First-principles data

Task: estimate the PBEsol + Boltzmann transport with a constant mean free path result for zirconium palladium antimonide (Zr₂PdSb₃) (P4̄m2) (r2SCAN structure) (remark: the same calculation in r2SCAN missed its lab check; so anisotropic that a polycrystal's value can lie far from the mean).
Answer: apparent charge-carrier density from the modulus of the mean Hall constant at 295 K 1.76 ×10²² cm⁻³ and Hall mobility per nm of mean free path at 295 K 1.82 cm² V⁻¹ s⁻¹

Q: What does rev-vdW-DF2 give for *RuOF → *RuO + *F on Ru(0001) predosed with zinc to 13.8 atoms nm⁻² (1.02 nm² cell) (remark: this method missed its lab check on clean surfaces' barriers; the surface itself rearranges)?
A: The reverse activation barrier from the separately adsorbed products is 0.71 eV.